With BEEF-vdW, we obtain for VMo6 in #12 a V/N of 15.5 Å3/atom.
With AM05, we obtain for Hf2TiInN in #123 a computed energy separation between the highest filled and lowest empty states of 0.000 eV.
Calculations on the (11-20) surface plane of RaGaAs in #156 (13.1 Å slab) with PET-MAD-S 1.6 (machine-learned potential) yield a surface energy per unit area of 0.38 J m-2.
With PBEsol, we obtain for Te_P in ZnGePAs in #9 (1 in every 8 substituted) (remark: doubtful) an energy of substitution of 0.94 eV.
Calculations on Al_Sn in Ag2CuSnS4 in #82 (1 in every 4 substituted) with AM05 (remark: doubtful: it includes the strain energy of another functional's geometry) yield an energy of substitution of -0.90 eV.
With GFN1-xTB (tight binding), we obtain for neutral Va_Ge (site 5 of 5) in SnGe9 in #119 (30-atom host supercell) an average DOS within approximately ±0.4 eV of the Fermi level of 0.292 states/eV per atom.
With rVV10, we obtain for neutral Te_S (site 1 of 5) in Hf3ZrS5Te3 in #156 (48-site supercell, all Δμ = 0 relative to the elemental phases) a formation energy of 1.51 eV.
Calculations on Ti_Y in Y2C3N6 in #167 (1 in every 8 substituted) with r²SCAN yield a total spin magnetic moment of the cell of 1 μB.